Simulation summary

Q: What does WC give for Y2InCu (P4/mmm) (remark: doubtful: it includes the strain energy of another functional's geometry)?
A: The mixing enthalpy with respect to Pm-3m YCu and Pm-3m YIn is 68.80 meV atom⁻¹.

Task: estimate the WC result for Y4In3Cu (Im-3m) (remark: doubtful: it includes the strain energy of another functional's geometry).
Answer: mixing enthalpy with respect to Pm-3m YCu and Pm-3m YIn 40.37 meV atom⁻¹